| formula | system | method | remark | total IR intensity of their stretching modes after the reaction step (electric field normal to the surface) [km/mol] |
|---|---|---|---|---|
| alpha-cristobalite SiO2 (101) surface carrying 4.9 × 10¹⁴ single silanols/cm² | those unreacted O-H bonds that were held in place (4 per cell) around the step Ge-O-H* + Hf(NMe2)4 → Ge-O-Hf(NMe2)3* + HNMe2 (earlier: GeCl4 binds at O-H and loses Cl as HCl, then H2O replaces the grafted group's Cl with OH, releasing HCl (three times)), 1.6 nm² cell | finite-field PBEsol | not checked against measurements; the product may have lower forms; each bond is taken as a local mode | 20 |